Computed values

1. an extra O atom in amorphous Ni50Zr50, mean over cells, without zero-point energy: DFT (r2SCAN) (remark: not checked against measurements; for H in metallic glasses such barriers are mostly above the measured ones; a learned potential made the glass) activation energy of permeation (per atom, from triplet O2 gas) -3.63 eV
2. bare Ir(111), band of the rock of CH3 bonded to N (mixed with the antisymmetric deformation of CH3 bonded to N; the highest in wavenumber of 4 such; 3 modes per cell) at the reacting site after the step Hf(NMe2)4 → Hf(NMe2)3* + NMe2*, 1.0 nm² cell: DFT (PBEsol) (remark: such values missed their lab check in r2SCAN+rVV10; the product may have lower forms) harmonic wavenumber (intensity-weighted mean) 1221 cm-1
3. non-crystalline In-Ga oxide of metal composition In:Ga = 3:1, Ga atom (neighbours O at 1.82, 1.85 and 1.86 Å; H at 1.56 Å; nearest metal Ga at 3.01 Å; 1.56 Å from the defect) at an O vacancy holding two H (charge +2; as one H on metal and a hydroxyl; the missing O was bonded to 2 In and 2 Ga; nearest metals Ga at 1.8 Å, In at 2.4 Å, Ga at 2.4 Å, In at 2.4 Å and Ga at 3.4 Å): LAK on r2SCAN geometries (remark: such values missed their lab check; a learned potential made the glass) quadrupole coupling C_Q of ⁷¹Ga 16.8 MHz, field-gradient asymmetry η 0.85
4. monoclinic zirconium(IV) oxide, silver incorporated on the zirconium sublattice, net spin moment: 0 μB for charge +1, 1 μB for charge 0: DD-r2SCAN (remark: the same atoms are lower as another defect; the spin is unsure; one charge is never the lowest (negative U); one vibration describes it poorly; such values missed their lab check) effective phonon energy (charge +1, along the +1/0 configuration coordinate) 87 meV, Huang Rhys factor (charge 0, from the geometry of charge +1) 43, effective phonon energy (charge 0, along the +1/0 configuration coordinate) 30 meV
5. Al₃Ir [P6₃/mmc], freestanding 0.82-nm-diameter nanowire oriented along the [0001] direction, 27-atom Al₂₀Ir₇ repeat unit: DFT (r2SCAN) (remark: this method missed its lab check on elements' work functions; partly reconstructed from the ideal cut) work function 4.36 eV
6. Si(100)-(2×1), with one H on each dimer atom, gain peak (mostly the umbrella of CH3 bonded to C) in the infrared difference spectrum (after less before, reacting groups only, field normal to the surface, 20 cm-1 line width) of the step Si-H* + Mo(NtBu)2(NMe2)2 → Si-Mo(NtBu)2(NMe2)* + HNMe2, 1.2 nm² cell: r2SCAN+rVV10 (remark: not checked against measurements; the product may have lower forms) infrared intensity gained (per cell, as that of one line of the same height) 8.8 km/mol
7. pristine Mo(110), C atom (bonded to H and 2 C, and to 2 Mo of the surface; C-C 1.52 Å, C-surface Mo 2.36 to 2.41 Å) of intact adsorbed CoCp2, surface coverage 0.89 nm⁻²: r2SCAN ΔSCF on r2SCAN+rVV10 geometries (remark: not checked against measurements; partly dissociated, with a bond stretched by over 18%) core-level C 1s binding-energy shift (relative to C bonded to 4 H in gaseous CH4, after adding the adsorbate-free surface's work function) -1.81 eV, initial-state part of the C 1s shift (relative to C bonded to 4 H in gaseous CH4, after adding the adsorbate-free surface's work function) 2.55 eV, final-state (screening) part of the C 1s shift (relative to C bonded to 4 H in gaseous CH4, after adding the adsorbate-free surface's work function) -4.36 eV
8. initially bare TiN(100), then modified (N replaced by 3 F: 8.4 per nm²), recoil ejection of F from the surface, kick along the outward normal to the F atom, which has 1 F-Ti bond to the surface and is outermost, 0.71 nm² cell at 0 K: DFT (r2SCAN) length of its F-Ti bond to the surface (before the kick) 1.78 Å, Bader charge of the kicked F (before the kick) -0.63 e, mean Bader charge of the Ti bonded to it (before the kick) 2.08 e
9. SiO₂ on 4H-SiC(0001) and (000-1), Si atom (bonded to 3 C at 1.83 to 1.88 Å; 3.5 Å from the defect's centre; 0.9 Å into the 4H-SiC from the interface at the Si face (0001) of 4H-SiC) at a C dangling bond (backed by three Si, a C adatom over a second-layer C) with N in place of the C (charge -1; spin moment 1 μB; 0.3 Å into the amorphous SiO2 from the interface at the Si face (0001) of 4H-SiC) in a stack: hybrid DFT (HSE06) (remark: one small model of the interface; its carriers may lie in a trap of the stack's own; atoms move off their sites) intrinsic-atomic-orbital (IAO) charge of Si (ground state) 0.77 e
10. SiO₂ (amorphous, surface OH: 4.1 nm⁻²), band of the bend of OH bonded to Si (mixed with the Si-O stretch of OH bonded to Si; motion of the slab's own bonds; the 3rd highest in wavenumber of 3 such; one mode per cell) at the reacting site before the step (O)2Hf(NEtMe)2* + H2O → (O)2Hf(NEtMe)(OH)* + HNEtMe (earlier: Hf(NEtMe)4 binds at O-H and loses NEtMe as HNEtMe, then the grafted group loses NEtMe as HNEtMe to another O-H), supercell cross-section 1.5 nm²: DFT (PBEsol) (remark: such values missed their lab check in r2SCAN+rVV10; one small patch, and a learned potential made the glass; less sure, as it couples to atoms that were held) harmonic wavenumber 828 cm-1
11. wurtzite AlN [P63mc], Ge on Al's site next to Zn on Al's site, charge -1, spin 1/2, about C1 symmetry, nucleus: Al with 4 N at 1.84 to 1.90 Å, 3.21 Å from the atom with the most spin: PBEsol on HSE06 geometries (remark: this charge is never the stable one) quadrupole coupling eQVzz/h of ²⁷Al -4.23 MHz, net spin on the atom (in its Voronoi cell) 0.015 electrons
12. non-crystalline In-Ga oxide of metal composition In:Ga = 1:2, Ga atom (bonded to 4 O; 3.26 Å from the defect) at an O vacancy holding two H (charge 0; as two H on metals; the missing O was bonded to 3 Ga; nearest metals Ga at 1.9 Å, Ga at 2.3 Å, Ga at 2.4 Å, Ga at 2.9 Å and Ga at 3.0 Å): HSE06 on r2SCAN geometries (remark: such values missed their lab check; a learned potential made the glass; the sign means little, as η is near 1) quadrupole coupling C_Q of ⁷¹Ga 23.0 MHz
13. α-AlF₃(112̄0) surface, reaction Al(NMe2)2* + F* + HNMe2(g) → Al(NMe2)3* + HF(g) at a top Al atom (originally bonded to 5 F), 1.39 nm^2 surface supercell: ωB97M-V//r2SCAN+rVV10 (remark: not checked against measurements; a state may be metastable) reaction energy of the ligand's uptake 2.19 eV
14. shorted HfO₂-based FeCAP (Pca21 phase, (111) orientation) with Pd(111) electrodes, 6 cation layers, face-centered cubic Pd strained to fit the film, sharp single-domain model, P zero in cubic fluorite, layers numbered in the direction of the polarization: r2SCAN+rVV10 (remark: not checked against measurements) out-of-plane polar cation-anion offset in cation plane 1 0.13 Å, out-of-plane polar cation-anion offset in cation plane 2 0.16 Å, out-of-plane polar cation-anion offset in cation plane 3 0.16 Å, out-of-plane polar cation-anion offset in cation plane 4 0.16 Å, out-of-plane polar cation-anion offset in cation plane 5 0.16 Å, out-of-plane polar cation-anion offset in cation plane 6 0.21 Å
15. the reaction CO* → C* + O* on Rh(211) precovered with 5.6 C per nm², 1.07 nm² cell: rev-vdW-DF2 (remark: this method missed its lab check on clean surfaces' barriers; the layer has a lower arrangement that the search missed; the layer rearranges into a lower form than its reference) energy of the transition state relative to the gas-phase reactant 0.51 eV, energy of the transition state less that on the clean surface, both relative to the gas 0.98 eV
16. Al₆Re [Cmcm], aluminum monovacancy next to the nitrogen interstitial, vacancy on the 8f Al site, in another hole beside the vacant site: PBEsol + defect scattering theory (remark: not checked against measurements; only the initial slope, as a whole at.% may add far less) residual resistivity in the dilute limit (averaged over directions) 97.8 μΩ cm per at.%
17. non-crystalline In–Ga–Zn oxide with [In]:[Ga]:[Zn] = 1:4:1, O atom (bonded to 2 In, 1 Ga and 1 Zn; 1.97 Å from the defect) at an O vacancy (charge +2; the missing O was bonded to 2 Ga and 1 Zn; nearest metals Zn at 2.0 Å, Ga at 2.4 Å, Ga at 3.0 Å, Zn at 3.5 Å and In at 3.6 Å): DFT (r2SCAN) (remark: such values missed their lab check; a learned potential made the glass) quadrupole coupling C_Q of ¹⁷O 3.90 MHz, field-gradient asymmetry η 0.82
18. acid hydrolysis of the Si–Si bond in the silicon cluster model SiH(SiH₃)F-SiH₃ by H₃O⁺ in aqueous solution, 3 additional explicit water molecules, 1 M etchant, associative mechanism: PBE0-D3(BJ)/SMD//B3LYP-D4 (remark: this method missed its lab check; probably too high, as the hydronium must stay beside the bond) Gibbs energy barrier at 25 °C (largest rise from the reactants or any minimum reached first) 154.0 kJ/mol, log10 of the Eyring rate per bond in s⁻¹ (25 °C, 1 mol/L of etchant) -14.2
19. isolated Mo atom adsorbed at the B-type ledge of Mg(0001) (triangular microfacet geometry): transition-state theory on r2SCAN+rVV10 (remark: this method missed its lab check on barriers; the adatom is metastable, as it's lower once it enters or rearranges the surface; functionals disagree on its spin) rate per path of descending the step by a hop (25 °C) 11000 s⁻¹, rate per path of descending the step by a hop (100 °C) 500000 s⁻¹, rate per path of descending the step by a hop (250 °C) 3.8e+07 s⁻¹, rate per path of descending the step by a hop (400 °C) 4.2e+08 s⁻¹
20. tetragonal (P42/nmc) HfO2 with Mg on 3.12% of the cation sites, compensating vacancies on 1.56% of the O sites and uncompensated vacancies on 3.12% of the O sites, stress-free, one quasi-random Hf31MgO61 cell: hybrid DFT (HSE06) (remark: not checked against measurements; the tetragonal cell is distorted, and is tetragonal only on average) calculated band gap (counting any defect levels) 2.32 eV
21. W (wolfram) [Im3̄m], vacancy-assisted osmium migration, on the W sublattice, in a pair with one W vacancy: RPBE on r2SCAN geometries (remark: not checked against measurements) migration barrier (in all three dimensions) 1.56 eV, top of the highest hop in which the guest moves (above the lowest guest-vacancy pair) 1.42 eV, solute-vacancy binding energy (positive if they attract) 0.48 eV
22. non-crystalline In–Ga–Zn oxide with [In]:[Ga]:[Zn] = 1:2:1, In atom (bonded to 5 O; 3.99 Å from the defect) at an O vacancy (charge 0; the missing O was bonded to 1 In, 1 Ga and 1 Zn; nearest metals Ga at 1.7 Å, In at 1.8 Å, Zn at 1.9 Å, Ga at 3.7 Å and In at 4.0 Å): DFT (r2SCAN) (remark: such values missed their lab check, which had only other elements; a learned potential made the glass) quadrupole coupling C_Q of ¹¹⁵In -243 MHz, field-gradient asymmetry η 0.80
23. gaseous SiCl3(OSiH3), name: trichloro(siloxy)silane: binary-encounter-Bethe (BEB) theory on Hartree-Fock orbitals with an ωB97M-V threshold (remark: not checked against measurements) total electron-impact ionization cross section at 12 eV 0.0664 Å², total electron-impact ionization cross section at 15 eV 1.41 Å²
24. a shorted capacitor of polar (Pca21) Hf0.5Zr0.5O2 (001) on Ti-ended TiN(111) and under Ta-ended TaN(111), 8 cation planes thick, ordered alloy, rock-salt TiN and rock-salt TaN strained to fit the film, abrupt single-domain model, polarization counted from cubic fluorite, at the bottom electrode: r2SCAN+rVV10 (remark: this method missed its lab check; an electrode reconstructed; includes any change in the interface's bonding) change in the electron barrier on polarization switching (pointing away from the electrode minus toward it) 0.67 eV, effective screening length 0.054 Å
25. Ga₃AlP₄ [P4̄3m], ruthenium incorporated on the aluminum sublattice, alloy with an ordered atomic arrangement: DD-RSH-CAM zero phonon line (electron capture at charge +1) 1.29 eV, relaxation energy (electron capture at charge +1) 0.23 eV, mean phonon energy (electron capture at charge +1) 32 meV, lower bound on the Huang Rhys factor (electron capture at charge +1) 7.3, classical barrier to nonradiative capture (electron capture at charge +1) 1.18 eV, emission peak if radiative (electron capture at charge +1) 1.05 eV
26. cluster of 4 Nb atoms on adsorbate-free Ge(100) in the p(2×2) buckled-dimer reconstruction, no chemical reaction with the support: rev-vdW-DF2 (remark: the same calculation in r2SCAN+rVV10 missed its lab check; an atom lies within the surface; may include a change of the surface itself; the flat form isn't level) energy of the heaped or upright form less the flat-lying form 0.92 eV
27. 4H-carborundum, chlorine incorporated on the carbon sublattice next to beryllium incorporated on the silicon sublattice, 4H polytype, charge 0, spin 1/2, on the hexagonal site of C and the quasi-cubic site of Si, about C1 symmetry, nucleus: C with 4 Si at 1.88 to 1.90 Å, 4.4 Å from the atom with the most spin: r2SCAN on HSE06 geometries (remark: in a test radical the isotropic part was over 25% off the all-electron value) isotropic ¹³C hyperfine coupling a 25.2 MHz, axial ¹³C hyperfine coupling b (A∥ = a + 2b) 1.54 MHz
28. theta-aluminum(III) oxide [C2/m], magnesium incorporated on the aluminum sublattice next to fluorine incorporated on the oxygen sublattice, charge +1, spin 1/2, on the O site with 3 Al at a mean 1.83 Å and the Al site with 6 O at a mean 1.93 Å, about C1 symmetry, nucleus: Al with 4 O at 1.73 to 1.83 Å, 1.83 Å from the atom with the most spin: PBEsol on HSE06 geometries (remark: HSE06, which gave the structure, may spread the hole too far) quadrupole coupling eQVzz/h of ²⁷Al 8.28 MHz, net spin on the atom (in its Voronoi cell) -0.002 electrons
29. ferroelectric orthorhombic hafnium(IV) oxide, indium incorporated on the hafnium sublattice, charge -2, spin 1/2, about C1 symmetry, nucleus: Hf with 7 O at 2.03 to 2.29 Å, 3.67 Å from the atom with the most spin: r2SCAN on HSE06 geometries (remark: this charge is never the stable one; the electron may be partly the host's own; the isotropic part lacks core polarization) isotropic ¹⁷⁷Hf hyperfine coupling a 5.64 MHz, axial ¹⁷⁷Hf hyperfine coupling b (A∥ = a + 2b) -0.34 MHz
30. Si vacancy with added 2 H near the interface of pseudomorphic Si0.75Ge0.25 on Si(001), at a depth of 3.4 Å in the Si from interface 1: hybrid DFT (HSE06) (remark: one site in one model) net spin moment (charge state +1) 1 μB, largest Hirshfeld spin of one atom, on Si (charge state +1) 0.46 μB
31. Ta-doped rutile GeO₂ (P42/mnm) with 4.17% of the Ge sites substituted (1.5×10²¹ cm⁻³), periodic dopants in the neutral charge state, lattice vectors of the r2SCAN-relaxed undoped host, spin-orbit effects omitted: HSE06 on r2SCAN geometries (remark: not checked against measurements) mean energy of the lowest minority-spin Ta d level in the conduction band (above the valence band edge) 6.23 eV, bottom of the lowest minority-spin Ta d level in the conduction band (above the valence band edge) 6.07 eV, top of the lowest minority-spin Ta d level in the conduction band (above the valence band edge) 6.37 eV, filling of the lowest minority-spin Ta d level in the conduction band 0.0 %, share on Ta of the lowest minority-spin Ta d level in the conduction band 46 %
32. reaction Ru(acac)2(CO)2* → Ru(acac)2(CO)* + CO* on Ru(0001) precovered with 4.4 C2H5 per nm², 1.59 nm² cell, acac: acetylacetonate: rev-vdW-DF2 (remark: this method missed its lab check on clean surfaces' barriers; the layer rearranges into a higher form than its reference, and a lower one may exist; the search may have missed a lower arrangement of the layer; any barrier to entering the layer is left out) energy of the transition state relative to the gas-phase reactant -1.03 eV